| formula | space group | system | method | remark | result | observed |
|---|---|---|---|---|---|---|
| MnBi<sub>2</sub>Te<sub>4</sub> | R-3m, #166 | Bi<sub>Te</sub><sup>0</sup> defect (next to 3 Bi), cell size N<sub>atoms</sub> = 28 | PBE+D3(BJ) | doubtful: the moment doesn't fit the electron count, so bands are partly filled on this k-mesh | net spin magnetization integrated over the cell 19.22 Bohr magnetons; maximum site-projected spin moment 4.035 Bohr magnetons | - |
| HfZrSeSO<sub>4</sub> | - | freestanding sheet | DFT (PBE) | doubtful | E<sub>vac</sub> − E<sub>CBM</sub> 4.27 eV | - |
| aluminum orthotantalate (AlTaO<sub>4</sub>) | Pbcn, #60 | Va<sub>Al</sub><sup>0</sup> defect, cell size N<sub>atoms</sub> = 48 | revPBE | - | net spin magnetization integrated over the cell 3 Bohr magnetons; maximum site-projected spin moment 0.446 Bohr magnetons | - |
| cubic spinel cadmium dichromium tetraoxide | - | Al<sub>Cd</sub> defect, on 1 of 4 sublattice sites | r2SCAN meta-GGA | - | net spin magnetization integrated over the cell 24.96 Bohr magnetons; maximum site-projected spin moment 3.033 Bohr magnetons | - |
| (11-20) ordered Mg<sub>0.5</sub>Zn<sub>0.5</sub>O surface | P3m1, #156 | 8.2 Å thick film | rigid-ion Morse (force field) | - | surface energy 1.27 J m⁻² | - |
| Ca<sub>2</sub>ZnN<sub>2</sub> | I4/mmm, #139 | Va<sub>Zn</sub><sup>0</sup> defect, 25-atom host supercell, chemical potentials taken from the elemental phases | SCAN | doubtful: it includes the strain energy of another functional's geometry | defect formation energy 3.57 eV | - |
| PbSnS3 | R3m | under +0.8% of biaxial strain in the (0001) plane (on the ordered crystal's own axes) | rev-vdW-DF2 | - | DOS within ~0.4 eV of E<sub>F</sub> 0.234 states/eV per atom | - |
| (010) Ta<sub>3</sub>CN<sub>2</sub> surface | Amm2, #38 | 4.6 Å thick film | DFT (PBEsol) | - | ⟨d<sub>NN</sub>⟩ 2.015 Å; film thickness t from the outermost nuclear positions 3.500 Å; separation of the closest pair of atoms 1.990 Å | - |
| hexagonal Mg2Ni | P6222 | - | DFT (PBE) | - | calculated energy gap 0.00 eV | - |
| ordered Hg<sub>0.5</sub>Zn<sub>0.5</sub>Se | P3m1, #156 | - | DFT (PBE) | - | bulk modulus B<sub>0</sub> 48 GPa | - |
| Ca<sub>6</sub>As<sub>3</sub>Br<sub>2</sub>Cl | P31m, #157 | - | PET-OMat-S (machine-learned potential) | - | VRH shear modulus G 7.34 GPa; isotropic Young's modulus in the Voigt–Reuss–Hill (VRH) scheme 20.45 GPa; maximum phonon frequency at Γ (simulation cell) 236.6 cm^-1; Ca<sub>2</sub>AsCl–Ca<sub>2</sub>AsBr mixing energy (P3m1 endmembers as reference) 1.934 meV atom⁻¹; Poisson's ratio (Hill) 0.392 | - |
| RhCuAl2 | P4/mmm | - | DFT (PBEsol) | - | DOS within ~0.2 eV of E<sub>F</sub> 0.296 states/eV per atom; average Fermi velocity 7.136 10⁵ m/s | - |
| Ag<sub>2</sub>PdH<sub>4</sub> | I4/mmm, #139 | - | DFT (PBE) | - | E<sub>f</sub> 0.18 eV per atom | - |
| ScSi<sub>2</sub>TaO<sub>8</sub> | I-4m2, #119 | - | DFT (PBE) | - | calculated widest DOS gap near the Fermi level E<sub>F</sub> 3.572 eV; calculated energy of the lowest unoccupied state relative to the highest occupied state 3.572 eV | - |
| ZnS | - | (10-10) film, about 10 Å thick, with Se for the outermost S | DFT (PBEsol) | - | VBM depth below vacuum 5.48 eV | - |
| Mg | Fm-3m | (311) surface, 9.5 Å film | r2SCAN+D4 | - | DOS within ~0.2 eV of E<sub>F</sub> 0.484 states/eV per atom | - |
| CoCuAl<sub>2</sub> | P4/mmm, #123 | - | PET-OMat-S (machine-learned potential) | - | VRH shear modulus G 66.29 GPa; isotropic Young's modulus in the Voigt–Reuss–Hill (VRH) scheme 171.8 GPa; C11 192.7 GPa; C12 115.9 GPa; C13 120.9 GPa; C33 164.1 GPa | - |
| InAl<sub>5</sub>As<sub>6</sub> | P1, #1 | Va<sub>As</sub><sup>0</sup> defect (site 6 of 6), cell size N<sub>atoms</sub> = 24 | DFT (PBEsol) | - | calculated energy of the lowest unoccupied state relative to the highest occupied state 0.000 eV | - |
| CrNbS2Se2 | P2/m | sheet, 2 layers | rev-vdW-DF2 | - | WF 5.49 eV | - |
| GaAlS3 | C2/m | (001) surface, 20.6 Å film | DFT-LDA | - | E<sub>vac</sub> − E<sub>CBM</sub> 5.31 eV | - |
| BaCa<sub>2</sub>NBi | P4/mmm, #123 | - | DFT (PBEsol) | doubtful: the cell and its end members may not have kept one structure | Ba<sub>3</sub>NBi–Ca<sub>3</sub>NBi mixing energy (Pm-3m endmembers as reference) 86.27 meV atom⁻¹ | - |
| (110) chalcopyrite beryllium silicon nitride surface | - | 10.1 Å thick film | HSE06 hybrid DFT | - | VBM depth below vacuum 7.02 eV | - |
| WTaO<sub>4</sub> | P-42<sub>1</sub>m, #113 | Va<sub>O</sub><sup>0</sup> defect (next to 2 Ta and 1 W), 24-atom host supercell, chemical potentials taken from the elemental phases | revPBE | doubtful: it includes the strain energy of another functional's geometry | defect formation energy 5.41 eV | - |
| rock-salt RbF | Fm-3m | (001) surface, 14.0 Å film | DFT (PBEsol) | - | surface energy 0.16 J m⁻² | - |
| Au | Im-3m | (110) surface, 9.3 Å film | MACE-MPA-0 (machine-learned potential) | - | surface energy 0.73 J m⁻² | Au (fcc, Fm-3m): mean surface energy = 1.4 J/m² |
| Ti<sub>4</sub>InAlC<sub>2</sub> | P-6m2, #187 | - | DFT-LDA | - | DOS within ~0.4 eV of E<sub>F</sub> 0.371 states/eV per atom | - |
| RuNiSi<sub>4</sub> | P4/mmm, #123 | - | MACE-MPA-0 (machine-learned potential) | doubtful: it relaxed to a cell whose proportions differ from the given one's by over 8% | VRH shear modulus G 27.01 GPa; isotropic Young's modulus in the Voigt–Reuss–Hill (VRH) scheme 76.89 GPa; C11 226.7 GPa; C12 122.0 GPa; C13 151.0 GPa; C33 207.1 GPa | - |
| (010) CdHg<sub>2</sub>Zn<sub>3</sub>Se<sub>6</sub> surface | Cm, #8 | 6.3 Å thick film | Stillinger-Weber (force field) | - | surface energy 0.70 J m⁻² | - |
| BaCaZr<sub>2</sub>O<sub>6</sub> | Fm-3m, #225 | - | rigid-ion Morse (force field) | - | bulk modulus B<sub>0</sub> 183 GPa | - |
| Na<sub>3</sub>SbO<sub>3</sub> | I-43m, #217 | Li<sub>i</sub><sup>0</sup> defect, 28-atom host supercell, chemical potentials taken from the elemental phases | RPBE | doubtful: it includes the strain energy of another functional's geometry | defect formation energy 1.23 eV | - |
| ordered Mg<sub>2.5</sub>Zn<sub>2.5</sub>Au | Pm, #6 | - | PET-OMAD-S (machine-learned potential) | - | VRH shear modulus G 20.01 GPa; isotropic Young's modulus in the Voigt–Reuss–Hill (VRH) scheme 53.42 GPa; maximum phonon frequency at Γ (simulation cell) 305.0 cm^-1 | - |
| Cu3AlIn2O6 | C2/m | - | MACE-MPA-0 (machine-learned potential) | - | atomic volume 12.9 Å3/atom | - |